When the reaction WH2Cp2* → WHCp2* + H* on W(110) is calculated with rev-vdW-DF2 (remark: the barrier may be far too high, as the path may not begin at the reactant's lowest pose; it probably has a faster way to split), the W-H distance in the transition state (breaking bond) is 2.19 Å, the magnitude of the transition state's imaginary frequency (rigid slab) is 594 cm-1, the net Bader charge on the adsorbate in the transition state is -1.71 e and the zero-point correction to the forward barrier is -0.11 eV.